Within rVV10, a neutral Re-on-S antisite defect (site 2 of 4) in ReNb₂TaS₈ (space group Imm2, #44) (24-atom cell) is found to have a density of states within about 0.4 eV of the Fermi level of 0.353 states/eV per atom.
ZrSb (space group Cmcm) was studied in SOGGA, where its density of states within about 0.4 eV of the Fermi level equals 0.653 states/eV per atom.
A neutral Zr-on-Hf antisite (next to 3 C and 3 N) in Hf3Zr3CN3 (space group Cm) (30-atom cell) was studied in MS1, where its density of states within about 0.4 eV of the Fermi level equals 0.492 states/eV per atom.
Within r2SCAN, Al2 B2 Ga1 N3 P2 (space group Cm) is found to have a density of states within about 0.4 eV of the Fermi level of 0.038 states/eV per atom.